{"compound": "GaTi", "space_group": "Cmcm", "method": "RPA@r²SCAN", "total energy with respect to the P4/mmm structure [meV atom⁻¹]": 26.87}